Simulation summary

According to SCAN, Ca3Hf2Se7 (I4/mmm) has a calculated E_gap of 0.2 eV.

At the SevenNet-0 (machine-learned potential) level, AlPO4 (P21) shows a structural energy difference relative to the P6422 form of -10.13 meV per atom.

At the WC level, LuBaTe2F (P4/mmm) (remark: without LO-TO splitting) shows a highest optical phonon frequency at Γ of 370 1/cm.

At the vdW-DF-cx level, HgPb2SeTe2 (Imm2) shows a formation energy of -0.3 eV/atom.

According to r2SCAN meta-GGA, Ni2RuSi2 (I4/mmm) has a crystal density of 7.496 g/cm³, a mean nearest-neighbor separation of 2.329 Å, a unit-cell edge length a of 3.454 Å, a c of 10.20 Å and an average distance from the Ru site to its 8 nearest neighbors of 2.689 Å.

According to DFT (PBEsol), GaAlSc2N4 (Pm) (at 10 GPa) has a largest N–ligand distance in the first coordination shell of 2.186 Å and a volume strain ε_V of -8.987 %.

At the DFT (PBEsol) level, TaMoMn (Imma) shows a net spin moment of 0.4 Bohr magnetons per atom.

At the HSE12 level, Ga3CoTi4 (P4/mmm) shows a cell volume per atom of 15 Å³/atom.

According to TASK, Ni4Co (I4/mmm) (on the lattice of RhNi4) has an electronic density of states near the Fermi level (within about 0.2 eV) of 1.300 states/eV per atom, a spin polarization P close to the Fermi level of -80.10 % and a largest local spin magnetic moment μ_spin of 2.041 μB.

According to MACE-MPA-0 (machine-learned potential), NiNb5 (Cmmm) (+2% uniaxial strain along [001], other dimensions held) has a strain-induced change in total energy of 5.236 meV per atom and a uniaxial tensile stress (negative in compression) of 4.766 GPa.

At the LDA (VWN) level, nickeline (NiAs) shows an electronic density of states near the Fermi level (within about 0.2 eV) of 0.576 states/eV per atom and an average v_F of 5.411 10⁵ m/s.

According to GW (G0W0@r²SCAN), ordered GaTe0.5S0.5 (R3m) has a calculated direct gap E_g,dir of 1.640 eV.